DFT results

Compound & System & Method & Remark & Result \\
\hline
Al(CH$_3$)$_2$Cl$_2$* → Al(CH$_3$)Cl$_2$* + CH$_3$* on D0₂₃ ZrAl$_3$(110) (Al-terminated) & - & optB88-vdW//rev-vdW-DF2 & the same calculation in rev-vdW-DF2 missed its lab check; the saddle is mainly another motion than the bond's breaking; further bonds break past the saddle & activation barrier relative to the adsorbed reactant 0.49 eV \\
the reaction Ni(acac)2* → Ni(acac)* + acac* on Ni/Si-terminated NiSi(010) (axes b < a < c) & acac: acetylacetonate & rev-vdW-DF2 & this method missed its lab check; the surface itself rearranges; the barrier may be far too high, as the path may not begin at the reactant's lowest pose & activation barrier relative to the adsorbed reactant 0.51 eV; transition-state level on the energy profile, with the gas-phase reactant as zero -3.25 eV \\
reaction Ni(EtCp)2* → Ni(cyclo[C(CHCH3)CHCHCHCH])(EtCp)* + H* on Al/Ni-terminated NiAl(110) precovered with 4.9 C2H5 per nm² & slab cell with a surface area of 1.64 nm² & rev-vdW-DF2 & this method missed its lab check on clean surfaces' barriers & activation barrier relative to the adsorbed reactant 0.88 eV; transition-state level on the energy profile, with the gas-phase reactant as zero 0.04 eV; transition-state energy relative to that on the clean surface, both referenced to the gas phase 0.21 eV \\
loss of one F atom from adsorbed SiF2I2 to the Co/Si-terminated CoSi2(110) surface, leaving SiFI2* and F* & - & r2SCAN+rVV10//rev-vdW-DF2 & the same calculation in rev-vdW-DF2 missed its lab check; the path may rise further; only an estimate, as no saddle converged & activation barrier relative to the adsorbed reactant 0.00 eV; transition-state level on the energy profile, with the gas-phase reactant as zero -0.89 eV \\
elementary step *Mo(acac)2 → *Mo(acac) + *acac on the Mo(111) facet & acac: acetylacetonate & rev-vdW-DF2 & this method missed its lab check; an earlier saddle may be higher & activation barrier relative to the adsorbed reactant 0.24 eV \\
elementary step CH$_3$CH$_2$CH* → CH$_3$CH$_2$C* + H* at the Si/Ti-terminated (0001) surface of Ti$_5$Si$_3$ & - & RPBE//rev-vdW-DF2 & the program warned about an electronic state & activation barrier relative to the adsorbed reactant 0.53 eV \\
HCOOH* → HCOO* + H* step on ruthenium(10$\bar{1}$5) carrying 1.2 preadsorbed 1,3-cyclohexadiene (chd) molecules per nm² & 1.69 nm² cell, chd: 1,3-cyclohexadiene & rev-vdW-DF2 & this method missed its lab check on clean surfaces' barriers & activation barrier relative to the adsorbed reactant 0.32 eV; reverse activation energy relative to the separately adsorbed products 1.59 eV \\
breakdown of W(CH$_3$)Cl$_5$ already adsorbed on tungsten (110) into WCl$_5$* and CH$_3$* & - & rev-vdW-DF2 & this method missed its lab check; the path may rise further; the barrier may be far too high, as the path may not begin at the reactant's lowest pose; only an estimate, as no saddle converged & activation barrier relative to the adsorbed reactant 0.36 eV \\
reaction Al(N(CH$_3$)$_2$)3* → Al(N(CH$_3$)$_2$)2* + N(CH$_3$)$_2$* on Al-terminated RuAl(100) precovered with 11.2 F per nm² & slab cell with a surface area of 1.61 nm² & optB88-vdW//rev-vdW-DF2 & the same calculation in rev-vdW-DF2 missed its lab check on clean surfaces' barriers; the layer rearranges into a higher form than its reference, and a lower one may exist; the barrier may be too high, as the path starts above the reactants' lowest state; the search may have missed a lower arrangement of the layer & activation barrier relative to the adsorbed reactant 1.24 eV \\
elementary step CH$_3$CH(CH$_3$)OH* → CH$_3$C(CH$_3$)OH* + H* on EtCp-covered Rh(111) (1.9 EtCp nm⁻²) & slab cell with a surface area of 1.57 nm² & rev-vdW-DF2 & this method missed its lab check on clean surfaces' barriers & activation barrier relative to the adsorbed reactant 0.80 eV \\
elementary step CH$_2$CH$_2$I* + * → C$_2$H$_4$* + I* on Pt(111) & - & optB88-vdW//rev-vdW-DF2 & the same calculation in rev-vdW-DF2 missed its lab check & activation barrier relative to the adsorbed reactant 0.05 eV \\
adsorbed (CH3)2NNH2 splitting into adsorbed N(CH3)2 and NH2 on Ir(111) predosed with 1.9 (Cp) per nm² & cell cross-section 1.61 nm^2 & r2SCAN+rVV10//rev-vdW-DF2 & the same calculation in rev-vdW-DF2 missed its lab check on clean surfaces' barriers; the layer has a lower arrangement that the search missed & activation barrier relative to the adsorbed reactant 0.24 eV \\
the reaction Ni(CO)3* → Ni(CO)2* + CO* on Al-terminated Ni2Al3(10-11) & - & rev-vdW-DF2 & this method missed its lab check; a bond is so stretched that an adsorbate may be little more than its pieces & activation barrier relative to the adsorbed reactant 0.26 eV \\
the reaction SiCl4* → SiCl3* + Cl* on Si-terminated tetragonal WSi2(112) precovered with 14.5 Si per nm² & 1.24 nm² cell & r2SCAN+rVV10//rev-vdW-DF2 & the same calculation in rev-vdW-DF2 missed its lab check on clean surfaces' barriers; an adsorbed state may be short-lived; the search may have missed a lower arrangement of the layer; the saddle is mainly another motion than the bond's breaking & activation barrier relative to the adsorbed reactant 0.51 eV \\
the reaction SiH3N(CH3)2* → N(CH3)2* + SiH3* on Ru/Si-terminated CsCl-type RuSi(110) precovered with 12.3 O per nm² & 0.97 nm² cell & optB88-vdW//rev-vdW-DF2 & the same calculation in rev-vdW-DF2 missed its lab check on clean surfaces' barriers; the surface itself rearranges; the layer rearranges into a lower form than its reference; an adsorbed state may be short-lived; it may split as it lands; counts from the reactant's rearranged layer; the top may be too high, as its layer is in a higher form than the reactant's; the search may have missed a lower arrangement of the layer; may include a further rebuilding of the surface & activation barrier relative to the adsorbed reactant 1.88 eV \\
reaction TiCpCl3* → TiCpCl2* + Cl* on Al-terminated Al3Ti(110) precovered with 17.1 H per nm² & slab cell with a surface area of 1.4 nm² & rev-vdW-DF2 & this method missed its lab check on clean surfaces' barriers; the layer rearranges into a higher form than its reference, and a lower one may exist; the search may have missed a lower arrangement of the layer & activation barrier relative to the adsorbed reactant 0.22 eV \\